Relaxed structures from a DFT study of Si3Ge (P-4m2) with Pb on 6.25% of the Ge sites (7.5×10²⁰ cm⁻³); ordered alloy, periodic array of neutral dopants, at the undoped r2SCAN lattice

They can include metastable forms, forms that only their symmetry keeps from distorting, and reference structures, such as a clean host or a free molecule. Many lattices were held, and may come from another functional.

A doped cell (15 Ge, 1 Pb and 48 Si atoms), relaxed in r2SCAN on the undoped crystal's lattice:
64
Lattice="0 0 -10.9852 7.7711 7.7711 5.4926 7.7711 -7.7711 -5.4926" pbc="T T T"
Si 7.771 -5.689 -14.964
Si 5.812 -5.808 -13.688
Si 9.731 -5.808 -13.687
Si 5.812 -3.868 -12.363
Si 9.731 -3.868 -12.363
Ge 3.865 -3.864 -10.983
Ge 7.771 -3.884 -10.981
Ge 3.921 -0.001 -10.981
Ge 7.772 -0.002 -10.981
Ge 11.621 -0.001 -10.98
Si 7.771 -5.834 -9.588
Si 3.876 -1.939 -9.572
Si 7.771 -1.944 -9.577
Si 11.665 -1.939 -9.572
Si 3.877 1.936 -9.571
Si 7.771 1.941 -9.578
Si 11.665 1.936 -9.57
Si 5.827 -1.947 -8.237
Si 9.716 -1.946 -8.236
Si 5.828 1.943 -8.237
Si 9.715 1.943 -8.236
Si 5.832 -3.897 -6.902
Si 9.709 -3.896 -6.901
Si 1.94 -0.002 -6.885
Si 5.828 -0.002 -6.897
Si 9.713 -0.002 -6.895
Si 13.604 -0.002 -6.885
Si 5.832 3.893 -6.902
Si 9.709 3.893 -6.9
Ge 7.77 -3.853 -5.493
Ge 3.889 -0.003 -5.492
Ge 7.77 -0.003 -5.493
Ge 11.654 -0.003 -5.493
Ge 7.77 3.849 -5.493
Ge 3.907 3.907 -5.49
Pb 7.771 7.769 -5.491
Si 3.904 -1.962 -4.111
Si 11.638 -1.963 -4.112
Si 7.771 -1.928 -4.09
Si 7.771 1.922 -4.091
Si 3.904 1.959 -4.112
Si 11.638 1.958 -4.113
Si 7.771 5.685 -3.979
Si 1.964 -1.962 -2.785
Si 13.577 -1.961 -2.785
Si 1.965 1.958 -2.786
Si 13.577 1.958 -2.786
Si 5.83 -1.942 -2.744
Si 9.713 -1.943 -2.744
Si 5.83 1.939 -2.745
Si 9.712 1.939 -2.745
Si 5.811 5.805 -2.703
Si 9.731 5.805 -2.703
Si 2.084 -0.002 -1.509
Si 13.457 -0.001 -1.509
Si 5.847 -0.001 -1.399
Si 9.696 -0.001 -1.399
Si 5.811 3.865 -1.377
Si 9.732 3.865 -1.378
Ge 3.864 3.86 0.002
Ge 7.772 3.88 0.003
Ge 11.678 3.86 0.003
Ge 7.772 7.768 0.003
Si 7.771 5.828 1.397
